DFT-LDA gives Ni3In in P6_3/mmc a magnetic moment of 0.09 μB/atom. HSE03 predicts that a (100)-oriented surface of vanadium dioxide in I4/m (thickness t = 10.0 Å) has a magnetic moment of 0.33 μB/atom. r2SCAN+rVV10 gives a (11-20)-oriented surface of CsCrSe2 in R-3m (thickness t = 5.8 Å) a magnetic moment of 0.75 μB/atom. DFT (PBEsol) gives a (010)-oriented surface of WVO4 in Pmn2_1 (thickness t = 9.4 Å) a magnetic moment of 0.29 μB/atom. DFT-LDA predicts that a (010)-oriented surface of ScFeCo2Sb2 in Pmn2_1 (thickness t = 8.2 Å) has a magnetic moment of 0.52 μB/atom. HSE06 hybrid DFT gives a (110)-oriented surface of NiBiO4 in I4_1md (thickness t = 9.5 Å) a magnetic moment of 0.17 μB/atom. HSE06 hybrid DFT gives a (10-11)-oriented surface of Sc6ReO12 in R-3 (thickness t = 11.7 Å) a magnetic moment of 0.05 μB/atom. r2SCAN meta-GGA predicts that a (111) slab of Hf3Si (t ≈ 7 Å, outermost Hf atoms replaced with Ti) has a magnetic moment of 0.77 μB/atom. r2SCAN meta-GGA gives a (110)-oriented surface of TiFe2Si in Fm-3m (thickness t = 4.0 Å) (remark: doubtful) a magnetic moment of 0.50 μB/atom. N12 gives a (110)-oriented surface of manganese gallate in C2/m (thickness t = 5.7 Å) (remark: not the ground state) a magnetic moment of 0.71 μB/atom. DFT-LDA predicts that a (100)-oriented surface of FePdP in P4/nmm (thickness t = 10.8 Å) has a magnetic moment of 0.35 μB/atom. HSE06 hybrid DFT predicts that Sc2V2O7 in C2/m has a magnetic moment of 0.18 μB/atom. r2SCAN meta-GGA gives the (001) surface of YFe4Sn6 in I-42m (9.4 Å film) a magnetic moment of 0.93 μB/atom. DFT-LDA gives MnCoSe2 in P-4m2 (remark: doubtful) a magnetic moment of 0.26 μB/atom. r2SCAN meta-GGA gives a (100) slab of SrMnSi (≈10-Å-thick layer with the outermost Sr substituted by Ba, indices in the ordered crystal's lattice basis) a magnetic moment of 0.91 μB/atom. r2SCAN meta-GGA predicts that a (111) slab of Cs2MnBr6 (≈12-Å-thick layer with the outermost Cs substituted by Tl, indices in the ordered crystal's lattice basis) has a magnetic moment of 0.33 μB/atom. PBEsol+SOC gives CeScSi in I4/mmm a magnetic moment of 0.28 μB/atom. r2SCAN meta-GGA predicts that a (110) film of MnFe2PdNi2 (about 7 Å thick, with Re for the outermost Mn) (remark: doubtful) has a magnetic moment of 1.41 μB/atom. r2SCAN+D3(BJ) gives a freestanding sheet of TiVSn2S8 in P2/m (2-layer-thick film) a magnetic moment of 0.08 μB/atom. r2SCAN meta-GGA gives a (110)-oriented surface of NbVFe2 in P4/mmm (thickness t = 7.9 Å) (remark: doubtful) a magnetic moment of 0.47 μB/atom. HSE06 hybrid DFT predicts that a (11-20)-oriented surface of RbEuS2 in R-3m (thickness t = 4.1 Å) has a magnetic moment of 1.50 μB/atom. r2SCAN+rVV10 predicts that a (100)-oriented surface of RhCoP in P4/nmm (thickness t = 3.5 Å) has a magnetic moment of 0.37 μB/atom. HSE06 hybrid DFT predicts that the (10-10) surface of Ti2Cu3Si in P63/mmc (8.4 Å film) has a magnetic moment of 0.50 μB/atom. r2SCAN meta-GGA predicts that MnRh2Pd6 in C2/m (remark: not the ground state) has a magnetic moment of 0.81 μB/atom.